Calculated properties

With hybrid DFT (HSE06), we obtain for BeCdSe2(100) surface (space group Pna21, #33) (13.5 Å thick layer) a mean distance to the nearest neighbour of 2.301 Å, a distance between the film's outermost nuclei of 11.89 Å and a shortest distance between two atoms of 2.102 Å.
Calculations on Sc8Te (space group P-62m) with vdW-DF2 yield a density of states within about 0.2 eV of the Fermi level of 1.222 states/eV per atom.
With mBEEF, we obtain for ZrPd2Sb (space group P63/mmc, #194) a density of states within about 0.4 eV of the Fermi level of 0.522 states/eV per atom.
With DFT (PBEsol), we obtain for AuCuAg2 (space group P4/mmm, #123) a density of states within about 0.4 eV of the Fermi level of 0.276 states/eV per atom.
With DFT (r2SCAN), we obtain for Ga substituting for Ge in Nb4GeC2Sb (space group P-6m2) (1 in 4) a lattice constant a of 3.295 Å, a lattice constant c of 12.89 Å, a mean distance from the doped site to its 6 nearest neighbours of 2.765 Å and a change in volume per atom of 0.005 %.
Calculations on HfZr6N7 (space group C2/m, #12) with TM yield a density of states within about 0.4 eV of the Fermi level of 0.316 states/eV per atom.
Calculations on Cu3Au5In (space group Imm2, #44) with DFT (r2SCAN) yield a volume of 16 Å³/atom.
Calculations on InGaAl3Sb5(010) surface (space group Imm2, #44) (4.4 Å thick layer) with DFT (r2SCAN) yield a surface energy of 0.5 J/m2.